First-principles data

crystal & symmetry & system & functional & remark & result \\
\hline
At2Cs2KNaO & No. 71 & - & r2SCAN meta-GGA & - & relative permittivity ε_r (electronic contribution, averaged over directions) 3.213; long-wavelength index of refraction (isotropic average) 1.792 \\
AlCaNbO6Sr & No. 216 & - & r²SCAN+D3(BJ)-ATM & - & relative permittivity ε_r (electronic contribution, averaged over directions) 4.245; long-wavelength index of refraction (isotropic average) 2.060; signed birefringence (n_ε − n_ω) 0.000 \\
Pb4S3Se2Sr & No. 71 & - & DFT (PBEsol) & doubtful & relative permittivity ε_r (electronic contribution, averaged over directions) 14.18; long-wavelength index of refraction (isotropic average) 3.766 \\
MgIn2Te4 & P-42m & - & BLYP & doubtful & relative permittivity ε_r (electronic contribution, averaged over directions) 8.863; long-wavelength index of refraction (isotropic average) 2.977 \\
RbIBrCl & R3m & - & DFT (PBEsol) & - & relative permittivity ε_r (electronic contribution, averaged over directions) 3.690; long-wavelength index of refraction (isotropic average) 1.921; signed birefringence (n_ε − n_ω) 0.561 \\
Sr2Sb2O7 & Imma & - & r²SCAN+D4 & - & relative permittivity ε_r (electronic contribution, averaged over directions) 3.696; long-wavelength index of refraction (isotropic average) 1.922 \\
C3Mg2N6Zn & No. 12 & - & DFT-LDA & - & relative permittivity ε_r (electronic contribution, averaged over directions) 3.841; long-wavelength index of refraction (isotropic average) 1.960 \\
SnCd2Te3 & Pmn21 & - & DFT (PBEsol) & doubtful & relative permittivity ε_r (electronic contribution, averaged over directions) 9.119; long-wavelength index of refraction (isotropic average) 3.020 \\
Ca2AuN & R-3m & - & EV93 & doubtful & relative permittivity ε_r (electronic contribution, averaged over directions) 11.21; long-wavelength index of refraction (isotropic average) 3.348 \\
BiCl6CsCu2 & No. 148 & under an applied pressure of 1.5 GPa & r2SCAN meta-GGA & - & relative permittivity ε_r (electronic contribution, averaged over directions) 3.416; long-wavelength index of refraction (isotropic average) 1.848; signed birefringence (n_ε − n_ω) -0.290 \\
BaNb2O6 & Pbam & - & DFT (PBEsol) & - & relative permittivity ε_r (electronic contribution, averaged over directions) 5.399; long-wavelength index of refraction (isotropic average) 2.324 \\
wolframite-type scandium orthoniobate & No. 13 & -2% axial strain in the [001] direction & AK13 & - & relative permittivity ε_r (electronic contribution, averaged over directions) 5.006; long-wavelength index of refraction (isotropic average) 2.237 \\
Sr2LaTaO6 & C2/m & - & r²SCAN+D3(BJ) & - & relative permittivity ε_r (electronic contribution, averaged over directions) 4.106; long-wavelength index of refraction (isotropic average) 2.026 \\
CaNa2SSiTe3 & No. 8 & - & DFT (PBEsol) & doubtful & relative permittivity ε_r (electronic contribution, averaged over directions) 6.843; long-wavelength index of refraction (isotropic average) 2.616 \\
CdZnS2 & Cm & - & DFT (PBEsol) & - & relative permittivity ε_r (electronic contribution, averaged over directions) 6.286; long-wavelength index of refraction (isotropic average) 2.507 \\
Ca2CdSe3 & No. 71 & - & r²SCAN+D3(BJ)-ATM & doubtful & relative permittivity ε_r (electronic contribution, averaged over directions) 6.488; long-wavelength index of refraction (isotropic average) 2.547 \\
ordered Mg0.25Zn0.75Te & No. 215 & +3% (110) biaxial strain, out-of-plane dimension fixed & DFT (PBEsol) & doubtful & relative permittivity ε_r (electronic contribution, averaged over directions) 8.291; long-wavelength index of refraction (isotropic average) 2.879 \\
BiGaO3 & Pcca & +2.4% uniaxial strain along [001] & r2SCAN meta-GGA & - & relative permittivity ε_r (electronic contribution, averaged over directions) 4.730; long-wavelength index of refraction (isotropic average) 2.175 \\
SrPb3Se4 & Cmmm & on the lattice of SrPb3S4 & r2SCAN meta-GGA & doubtful & relative permittivity ε_r (electronic contribution, averaged over directions) 13.00; long-wavelength index of refraction (isotropic average) 3.606 \\
ordered Zn0.25Cd0.75Te & No. 156 & - & r2SCAN meta-GGA & doubtful & relative permittivity ε_r (electronic contribution, averaged over directions) 7.445; long-wavelength index of refraction (isotropic average) 2.729 \\
CsKCa2Sb2 & P4mm & - & DFT-LDA & - & relative permittivity ε_r (electronic contribution, averaged over directions) 6.494; long-wavelength index of refraction (isotropic average) 2.548 \\
ordered Rb1.5K0.5S & No. 115 & - & DFT (PBEsol) & - & relative permittivity ε_r (electronic contribution, averaged over directions) 3.248; long-wavelength index of refraction (isotropic average) 1.802; signed birefringence (n_ε − n_ω) 0.001 \\
YAuTe2 & R-3m & - & DFT (PBEsol) & doubtful & relative permittivity ε_r (electronic contribution, averaged over directions) 8.439; long-wavelength index of refraction (isotropic average) 2.905 \\
GePt2SnTi2 & No. 160 & - & DFT-LDA & doubtful & relative permittivity ε_r (electronic contribution, averaged over directions) 19.83; long-wavelength index of refraction (isotropic average) 4.453 \\